First-principles data

compound	method	remark	intrinsic activation energy of the surface step, from the adsorbed reactant [eV]
the reaction AlCl2* → AlCl* + Cl* on Mo(321)	RPBE//rev-vdW-DF2	-	0.09
elementary step cyclo[C(C)CHCHC(CC)CHCH]* → cyclo[C(C)CCHC(CC)CHCH]* + H* on the Ru(0001) surface	optB88-vdW//rev-vdW-DF2	the same calculation in rev-vdW-DF2 missed its lab check	1.08